RPBE predicts that NH adsorbed on bare Cu(111) (coverage 1.14 per nm², intact) has a shortest bond from adsorbate N to surface Cu of 1.92 Å.
HSE06-D3(BJ)//r2SCAN+rVV10 gives the reaction [C4H11N]* + HfCl4 → [C4H11N]·HfCl4* at a full inhibitor layer of butylamine (bound by BuNH2 → C4H11N*; 1.7 per nm²) on NH₂/NH-terminated amorphous Si₃N₄ (4.3 NH₂/nm², 4.3 NH/nm²) (1.16 nm² surface unit cell) (remark: not checked against measurements; its edge-sharing tetrahedra may be unusually reactive; one patch of a glass that a learned potential made; the reference layer relaxed to a lower form; the slab has a lower form) a reaction energy (from the separated reactants to the adsorbed products) of -1.66 eV.
ωB97M-V//ωB97X-D3(BJ) predicts that the gas-phase dissociation RuO(OH)⁻ → Ru(OH)⁻ + O (remark: not checked against measurements; a ground state's spin is unsure) has a dissociation energy at 0 K of 5.79 eV.
r2SCAN-D4//ωB97X-D3(BJ) predicts that the gas-phase reaction e + (CF₃CO)₂O → CF₃C(O)OC(O)CF₂ + F⁺ + 2e (parent molecule: trifluoroacetic anhydride) has a thermochemical threshold energy at 0 K of 22.20 eV.
r²SCAN predicts that vacancy-assisted Ag migration in Ti₂N in P4₂/mnm, #136 (Ti-site species + V_Ti pair, chemical-potential range cut off by elemental precipitation or spontaneous vacancies, stability against other compounds not imposed) (remark: this method missed its lab check; diffusion in real samples may be far faster) has an activation energy of diffusion with equilibrium vacancies (Ti-rich) of 5.56 eV and an activation energy of diffusion with equilibrium vacancies (N-rich) of 3.36 eV.
r²SCAN gives an O atom (neighbours Ga at 1.84 Å (which has 4 O), Ga at 1.92 Å (6 O), In at 2.14 Å (6 O); 2.31 Å from the defect) at interstitial H (charge 0; as H on metal; nearest metals Ga at 2.2 Å, In at 2.8 Å, Ga at 2.8 Å, Ga at 3.0 Å and Ga at 3.1 Å) in a-InGaO (In:Ga = 1:5) (remark: a learned potential made the glass; the structure isn't a minimum in HSE06; this form is never the stable one in HSE06) an isotropic ¹⁷O hyperfine coupling of -31.0 MHz, a principal ¹⁷O hyperfine value (smallest in size) of -21.0 MHz, a principal ¹⁷O hyperfine value (middle in size) of -21.0 MHz and a principal ¹⁷O hyperfine value (largest in size) of -50.9 MHz.
r²SCAN predicts that interstitial H in amorphous In-Ga-Zn oxide (In:Ga:Zn = 2:1:2) (mean over O sites bonded to 1 In + 2 Ga + 1 Zn) (remark: a learned potential made the glass; not checked against measurements) has an energy relative to the average O site (charge +1) of 0.56 eV.
r2SCAN+rVV10 predicts that Ta on Zr's site in free-standing monolayer 1T-ZrSe2 has a most stable charge with Fermi level in mid gap of 1 e.
one-shot HSE06 on r2SCAN+rVV10 orbitals and geometries gives a freestanding polar orthorhombic (Pmn2_1) HfO₂ (110) slab with 5 cation layers (hkl in the 3.4 × 5.1 × 3.8 Å cell setting, NH-for-O substitution at 2 per 47 Å² on each face) (remark: not checked against measurements; sensitive to the arrangement of H) a change in ionisation energy from the bare film (from the bulk band edge, mean of both faces) of -0.96 eV.
HSE06 on r2SCAN geometries predicts that a Ga atom (bonded to 4 O; 3.49 Å from the defect) at an O vacancy (charge 0; the missing O was bonded to 3 Ga; nearest metals Ga at 1.4 Å, Ga at 1.6 Å, Ga at 3.3 Å, Zn at 3.3 Å and Zn at 3.3 Å) in In-Ga-Zn oxide (amorphous, 1:3:2 metal atomic ratio) (remark: such values missed their lab check; a learned potential made the glass) has a quadrupole coupling C_Q of ⁷¹Ga of -13.0 MHz.
RPBE on rescaled r2SCAN geometries gives a free-standing 0.68 nm thick (110) film of WSi2 in I4/mmm (3 atomic layers, with 5.6 Cl atoms/nm² adsorbed in an ordered layer on the top face, 300 K, current along [1-1-1]) (remark: not checked against measurements) a ballistic conductance per width of 4.93 G₀/nm, a ballistic conductance per cross-sectional area of 0.555 ×10¹⁵ S/m², a ratio to the bulk's ballistic conductance per area of 3.48, a ratio to the bulk's conductivity (at the same constant relaxation time) of 1.53, a share of the ballistic conductance in the majority spin channel of 48 % and a ratio to the clean film's ballistic conductance (along the same crystal direction) of 0.674.
HSE predicts that HfO₂ in the polar orthorhombic Pca2_1 structure with La replacing 6.25% and Sc replacing 6.25% of the cations, charge-balanced by vacancies on 3.12% of the O sites (zero external stress, random alloy modelled by one Hf₂₈La₂Sc₂O₆₂ SQS) (remark: not checked against measurements) has a lattice constant a of 5.265 Å, a lattice constant b of 5.054 Å and a lattice constant c of 5.113 Å.
r²SCAN gives Ir_Ta substitutional defect in amorphous TaC (average over sites) (remark: not checked against measurements; a learned potential made the glass) a substitution energy (against bulk Ir and bulk Ta) of 1.97 eV.
ωB97M-V/SMD//B3LYP-D4 with no outer waters gives aqueous [Ru(HCO3)(OH)(H2O)4]⁺ (octahedral, doublet, ligand bound by 1 O, protonated at O; ligand, in any protonation state: carbonate) a HOMO energy of -9.327 eV, a LUMO energy (may be a diffuse state) of -0.574 eV, a continuum solvation energy of -387.2 kJ/mol and a dipole moment (about the center of mass) of 14.82 D.
r2SCAN on r2SCAN+rVV10 geometries predicts that an O atom (bonded to C, and to Si of the surface) of intact adsorbed acetic acid on CoSi₂(111) (bare, Si-Co-Si termination) (θ = 0.91 nm⁻²) (remark: at best metastable, as a reacted form is lower) has a Bader charge of O (ground state) of -1.36 e, a Bader charge of O (with the core hole, counting its charge) of -0.83 e and an adsorbate's gain of Bader electrons with the core hole (which overstates the charge transfer) of 0.59.
DD-r2SCAN gives Ca_Zr in monoclinic ZrO₂ in P2₁/c, #14 (total magnetization (μB): 0 for q = 0, 1 for q = -1) (remark: one charge is never the lowest (negative U); the host also self-traps holes; such values missed their lab check) a vertical photoionization energy (hole release from charge 0) of 5.87 eV.
a collision-limit estimate on CCSD(T)//PBE0-D3(BJ) gives the gas-phase reaction VCl3(NMe2) → VCl3 + NMe2 (remark: not checked against measurements; the program warned about an electronic state) a log10 of an upper bound on the high-pressure rate constant in s⁻¹ (200 °C) of -14.8, a log10 of an upper bound on the high-pressure rate constant in s⁻¹ (300 °C) of -8.9 and a log10 of an upper bound on the high-pressure rate constant in s⁻¹ (400 °C) of -4.8.
ωB97M-V//ωB97X-D3(BJ) gives the gas-phase dissociative electron attachment e⁻ + SiCl3(O2CH) → SiCl2(O2CH)⁻ + Cl (remark: not checked against measurements) a thermochemical threshold energy at 0 K of 1.68 eV.
DLPNO-CCSD(T)/CBS//B3LYP-D4 plus ωB97M-V/SMD solvation gives the aqueous cleavage of the Si-N bond of Si(NH2)3-NHCH3 (a cluster model of SiCN) by F⁻ (3 further explicit waters, etchant at 1 mol/L, associative path) (remark: this method missed its lab check; in ωB97M-V/SMD it lies below a neighboring minimum, so is no barrier from that side) a Gibbs energy of the second transition state relative to the separated reactants (H transfer, 25 °C) of 53.8 kJ/mol.
CCSD(T)//PBE0-D3(BJ) predicts that the gas-phase reaction S(OH) → S + OH (remark: not checked against measurements) has a bond dissociation enthalpy at 298 K of 309.2 kJ/mol.
rev-vdW-DF2 predicts that CH₃C(CH₃)OH/Rh(111) has a shortest bond from adsorbate C to surface Rh of 2.10 Å, a shortest bond from adsorbate O to surface Rh of 2.23 Å, a C-C bond length within the adsorbate of 1.52 Å and a C-O bond length within the adsorbate of 1.48 Å.
RPBE gives Heusler LiIrGa₂ (remark: not checked against measurements) a ballistic conductance per area (across the (001) plane) of 0.920 ×10¹⁵ S/m², a ballistic conductance per area (across the (110) plane) of 0.888 ×10¹⁵ S/m², a ballistic conductance per area (across the (111) plane) of 0.895 ×10¹⁵ S/m² and a ballistic conductance per area (mean over all planes) of 0.903 ×10¹⁵ S/m².
rev-vdW-DF2 predicts that SiF* + H* → Si* + HF* on PtSi(011) (Si termination, cell with b < a < c) (remark: this method missed its lab check) has an activation barrier from the separately adsorbed reactants of 2.00 eV.
HSE06-D3(BJ)//r2SCAN+rVV10 with a CCSD(T) cluster correction predicts that the etch step (*O)2SiF2 + CF4(g) → (*O)SiF3 + *OCF3 (CF4 breaking the Si-O back bond) on a-SiO₂ with 4.1 F atoms/nm² (Si site with initial bond lengths Si-F 1.56, 1.58 Å and Si-O 1.60, 1.61 Å, breaking the 1.61 Å bond, 1.45 nm² cell) (remark: not checked against measurements; one patch of a glass that a learned potential made; one site of one small amorphous model; the surface is metastable, as it has a lower form) has an adsorption energy before reaction (negative if bound) of -0.22 eV and a reaction energy (from the separated reactants to the product) of 0.13 eV.